Calculated properties

Calculations on Gd on Mo's site in 2H-MoSe2 (space group P63/mmc) with DD-RSH-CAM (remark: the carriers may be the host's own; this method missed its lab check on levels) yield a zero-phonon line for electron capture in charge state 0 of 1.09 eV, a reorganisation energy λ for electron capture by a centre of charge 0 of 0.03 eV, an emission maximum assuming radiative electron capture by a center of charge 0 of 1.06 eV and a 300 K emission peak width (FWHM) for capture of a CBM electron by the 0 charge state of 0.09 eV.